Calculated properties

According to r2SCAN, the (11-20) ScYNa2SeS3 surface [R3m] has a surface energy of 0.83 J/m2.
According to r2SCAN+U, the (10-10) surface of La7Mo7O30 [R-3] has a surface energy of 0.53 J/m2.